Computed values

RPBE//rev-vdW-DF2 gives the reaction CCF3* → CCF2* + F* on Ir(100) an Ea from the adsorbed reactant of 1.16 eV.
r²SCAN+rVV10//rev-vdW-DF2 predicts that the reaction (CH3)2NNH2* → CH3N(CH2)NH2* + H* on Mo(110) precovered with 2.3 (EtCp) per nm² (1.75 nm² cell) (remark: the same calculation in rev-vdW-DF2 missed its lab check on clean surfaces' barriers) has an Ea from the adsorbed reactant of 0.65 eV.